Computed values

[r2SCAN+rVV10] Sn₂PbGe₂Te₃SeS (No. 160): crystal density = 6.46 g cm⁻³, cohesive energy = 3.40 eV per atom
[DFT (r2SCAN)] D023 HfAl3 (I4/mmm): crystal density = 6.39 g cm⁻³, decomposition energy (negative if stable) = -55 meV per atom, cohesive energy = 4.72 eV per atom, density of states at the Fermi level = 0.27 per eV per atom; vs experiment: density 6.31 g/cm³ (X-ray)
[DFT (r2SCAN)] Mn3Fe3Ge2Te2 (C2/m): crystal density = 7.16 g cm⁻³, decomposition energy (negative if stable) = 152 meV per atom, cohesive energy = 3.76 eV per atom, density of states at the Fermi level = 0.42 per eV per atom
[DFT (r2SCAN)] MnZnSe₂ (No. 122): crystal density = 4.85 g cm⁻³, decomposition energy (negative if stable) = 8 meV per atom, cohesive energy = 3.33 eV per atom; vs experiment: Zn0.5Mn0.5Se (alloy, wurtzite, P63mc): density 4.7869 g/cm³ (X-ray density, X-ray diffraction)